Computed values

- CoIr3 (space group Imm2, No. 44): DFT-r2SCAN reflectance (450 nm) 66 %, reflectance (550 nm) 67 %, reflectance (633 nm) 68 %, reflectance (650 nm) 68 %
- SrAgAs (space group P-62m, No. 189): DFT-r2SCAN reflectance (450 nm) 46 %, reflectance (550 nm) 38 %, reflectance (633 nm) 35 %, reflectance (650 nm) 35 %
- TiRhPd (space group P63/mmc, No. 194): DFT-r2SCAN reflectance (450 nm) 58 %, reflectance (550 nm) 63 %, reflectance (633 nm) 60 %, reflectance (650 nm) 59 %
- Sc2AsSe (space group R-3m): DFT-r2SCAN reflectance (450 nm) 33 %, reflectance (550 nm) 28 %, reflectance (633 nm) 25 %, reflectance (650 nm) 25 %